Calculated properties

Within HSE06, tetragonal KLiSO4 (space group I-4) is found to have a theoretical direct band gap of 7.148 eV. Within r2SCAN, orthorhombic ordered Cd0.25Mg0.75Se0.25Te0.75 (space group Amm2) is found to have a calculated density of 4.160 g/cm^3, an average nearest-neighbor distance ⟨d_NN⟩ of 2.699 Å, a unit-cell parameter a of 4.514 Å, a cell length b of 9.013 Å, a lattice parameter c of 12.70 Å and a mean bond length between the Mg site and its 4 nearest neighbours of 2.751 Å. Sc2HfZrTi4Sb4 (space group Amm2) was studied in HSE06, where its theoretical band gap equals 0.00 eV. orthorhombic Ir3Cu (space group Cmmm) was studied in HSE06, where its theoretical band gap equals 0.00 eV.